First-principles data

wurtzite-stannite Cu2CdSiS4, T/K = 600
functional: r²SCAN
lattice thermal conductivity (a): 1.9 W/(m K)
lattice thermal conductivity (b): 1.5 W/(m K)
lattice thermal conductivity (c): 1.9 W/(m K)

Pr3Au3Sb4 (I-43d), at 300 K
functional: r²SCAN+rVV10
lattice thermal conductivity: 1.7 W/(m K)
isotopically pure lattice thermal conductivity: 1.8 W/(m K)
lattice thermal conductivity in 100 nm grains: 1.1 W/(m K)
lattice thermal diffusivity: 1.1 mm²/s
isochoric heat capacity: 1.58 MJ/(m³ K)
heat capacity weighted anharmonic linewidth percent of frequency: 1.4

CrPSe2S2 (C2/m), T/K = 300
functional: r²SCAN+rVV10
lattice thermal conductivity: 7.5 W/(m K)
isotopically pure lattice thermal conductivity: 7.7 W/(m K)
lattice thermal conductivity in 100 nm grains: 3.9 W/(m K)
lattice thermal diffusivity: 4.5 mm²/s
isochoric heat capacity: 1.66 MJ/(m³ K)
heat capacity weighted anharmonic linewidth percent of frequency: 0.68

Ca2WO5 (C2), T/K = 300
functional: r²SCAN
lattice thermal conductivity: 5.0 W/(m K)
isotopically pure lattice thermal conductivity: 5.0 W/(m K)
lattice thermal conductivity in 100 nm grains: 3.4 W/(m K)
lattice thermal diffusivity: 2.3 mm²/s
isochoric heat capacity: 2.11 MJ/(m³ K)
heat capacity weighted anharmonic linewidth percent of frequency: 2.3

Gd2IrO6 (P212121), T/K = 600
functional: r²SCAN
lattice thermal conductivity (a): 2.1 W/(m K)
lattice thermal conductivity (b): 2.1 W/(m K)
lattice thermal conductivity (c): 1.9 W/(m K)

MgZn2S3 (Cmc21), T/K = 600
functional: r²SCAN
lattice thermal conductivity (a): 6.3 W/(m K)
lattice thermal conductivity (b): 6.8 W/(m K)
lattice thermal conductivity (c): 7.5 W/(m K)

MnGa2TeO8 (Cmmm), T/K = 300
functional: r²SCAN+U
lattice thermal conductivity: 24 W/(m K)
isotopically pure lattice thermal conductivity: 24 W/(m K)
lattice thermal conductivity in 100 nm grains: 13 W/(m K)
lattice thermal diffusivity: 8.2 mm²/s
isochoric heat capacity: 2.89 MJ/(m³ K)
heat capacity weighted anharmonic linewidth percent of frequency: 0.89

TbCrO3 (Pnma), T/K = 600
functional: r²SCAN+U
lattice thermal conductivity: 4.6 W/(m K)
isotopically pure lattice thermal conductivity: 4.6 W/(m K)
lattice thermal conductivity in 100 nm grains: 3.2 W/(m K)
lattice thermal diffusivity: 1.3 mm²/s
isochoric heat capacity: 3.49 MJ/(m³ K)
heat capacity weighted anharmonic linewidth percent of frequency: 3.1